| Crystal | System | Method | Remark | Result |
|---|---|---|---|---|
| dehydrated amorphous SiO2 with 1.4 free OH groups per nm² and strained, exposed Si atoms | reaction [C6H5N]H* + MoCl5 → [C6H5N]MoCl4* + HCl at a full inhibitor layer of aniline (bound by aniline → C6H6N* + H*; 1.4 per nm²), less one molecule per cell,, surface cell area 1.45 nm², p = 10 Pa | transition-state theory on r2SCAN+rVV10 | not checked against measurements; one patch of a glass that a learned potential made; the slab has a lower form; with estimated vibrations | log10 of the prefactor of the reaction from the adsorbed state in s⁻¹ at 400 °C 13.2; log10[k(400 °C)/s⁻¹] for the adsorbed precursor state reacting -1.3 |
| amorphous Si3N4 surface with 4.3 NH2 nm⁻² and 4.3 NH nm⁻² | reaction [C5H7O2]* + WF6 → F* + [C5H7O2]WF5 at a full inhibitor layer of acetylacetone (enol) (bound by Hacac + NH2* → C5H7O2* + NH3; 3.4 per nm²), surface cell area 1.16 nm², p = 10 Pa | transition-state theory on r2SCAN+rVV10 | not checked against measurements; a higher saddle may lie on the way; an unconfirmed saddle; its edge-sharing tetrahedra may be unusually reactive; one patch of a glass that a learned potential made; the slab has a lower form; with estimated vibrations | log10 of the prefactor of the reaction from the adsorbed state in s⁻¹ at 400 °C 12.7; log10[k(400 °C)/s⁻¹] for the adsorbed precursor state reacting -9.0 |
| bare Cu(111) | reaction HfCp(NMe2)3 → C11H22HfN3* + H* (by C-H scission; HfCp(NMe2)3 = (cyclopentadienyl)tris(dimethylamido)hafnium) at a full inhibitor layer of aniline (bound by aniline → C6H6N* + ½ H2; 5.4 per nm²), 1.48 nm² cell, gas at 10 Pa | transition-state theory on r2SCAN+rVV10 | not checked against measurements; a surface atom is drawn up, over an unknown barrier; from a constrained structure, not a true saddle; with estimated vibrations | log10 of the prefactor of the reaction from the adsorbed state in s⁻¹ at 250 °C 12.7; log10[k(250 °C)/s⁻¹] for the adsorbed precursor state reacting -17.9 |
| clean Ru(0001) | reaction Ru(chd)(CO)3 → C9H7O3Ru* + H* (by C-H scission; Ru(chd)(CO)3 = tricarbonyl(1,3-cyclohexadiene)ruthenium) at a full inhibitor layer of pyridine (bound by pyridine → pyridine*; 2.5 per nm²), surface cell area 1.57 nm², p = 10 Pa | transition-state theory on r2SCAN+rVV10 | not checked against measurements; the inhibitors move aside, over an unknown barrier; with estimated vibrations | log10 of the prefactor of the reaction from the adsorbed state in s⁻¹ at 250 °C 10.2; log10[k(250 °C)/s⁻¹] for the adsorbed precursor state reacting -4.6 |
| clean W(110) | reaction Hf(NEtMe)4 → Hf(NEtMe)3* + NEtMe* (Hf(NEtMe)4 = tetrakis(ethylmethylamido)hafnium) at a full inhibitor layer of (dimethylamino)trimethylsilane (bound by SiMe3(NMe2) → SiC5H14N* + ½ H2; 2.0 per nm²), surface cell area 1.48 nm², p = 10 Pa | transition-state theory on r2SCAN+rVV10 | not checked against measurements; the inhibitors move aside, over an unknown barrier; with estimated vibrations | log10 of the prefactor of the reaction from the adsorbed state in s⁻¹ at 250 °C 9.6; log10[k(250 °C)/s⁻¹] for the adsorbed precursor state reacting -12.0 |
| amorphous Al2O3 with 7.2 OH per nm² | reaction O-H* + MoF6 → O-MoF5* + HF at a full inhibitor layer of butylphosphonic acid (bound by BuPO3H2 + OH* → PC4H10O3* + H2O; 5.4 per nm²), less one molecule per cell,, 1.11 nm² cell, gas at 10 Pa | transition-state theory on r2SCAN+rVV10 | not checked against measurements; one patch of a glass that a learned potential made; the reference layer relaxed to a lower form; the slab has a lower form; with estimated vibrations | log10 of the prefactor of the reaction from the adsorbed state in s⁻¹ at 400 °C 9.8; log10[k(400 °C)/s⁻¹] for the adsorbed precursor state reacting 3.3 |
| bare TiN(100) surface | reaction Ru(dmbd)(CO)3 → Ru(dmbd)(CO)2* + CO* (Ru(dmbd)(CO)3 = tricarbonyl(2,3-dimethylbutadiene)ruthenium) at a full inhibitor layer of butylphosphonic acid (bound by BuPO3H2 → PC4H10O3* + ½ H2; 5.6 per nm²), surface cell area 1.78 nm², p = 10 Pa | transition-state theory on r2SCAN+rVV10 | not checked against measurements; a surface atom is drawn up, over an unknown barrier; from a constrained structure, not a true saddle; its electronic state is in doubt; with estimated vibrations | log10 of the prefactor of the reaction from the adsorbed state in s⁻¹ at 250 °C 11.8; log10[k(250 °C)/s⁻¹] for the adsorbed precursor state reacting -91.7 |
| amorphous HfO2 with 6.7 OH per nm² | reaction O-H* + Ru(tmm)(CO)3 → O-Ru(CO)3(tmm·H)* (Ru(tmm)(CO)3 = tricarbonyl(trimethylenemethane)ruthenium) at a full inhibitor layer of acetylacetone (enol) (bound by Hacac + OH* → C5H7O2* + H2O; 3.3 per nm²), less one molecule per cell,, 1.19 nm² cell, gas at 10 Pa | transition-state theory on r2SCAN+rVV10 | not checked against measurements; a higher saddle may lie on the way; an unconfirmed saddle; one patch of a glass that a learned potential made; with estimated vibrations | log10 of the prefactor of the reaction from the adsorbed state in s⁻¹ at 250 °C 11.9; log10[k(250 °C)/s⁻¹] for the adsorbed precursor state reacting -4.8 |